Calculated properties

Mo3TaSe8 [Imm2, orthorhombic], Bi at the Mo position (site 2 of 2), sublattice concentration 1/6 by MS-PBEl (remark: doubtful: it includes the strain energy of another functional's geometry) -> substitution energy 4.71 eV
CoSr3C3N3 [P6_3/m, hexagonal] by r2SCAN50 -> calculated band gap 3.79 eV